Computed values

AgSc₄AlSe₈ [P-42m], -1.2% uniaxial strain along [100]
functional: DFT (LDA)
hole effective mass (harmonic mean over directions): 1.143 m₀

AgAlO₂ [P6₃/mmc]
functional: rMGGAC
remark: doubtful
hole effective mass (harmonic mean over directions): 3.548 m₀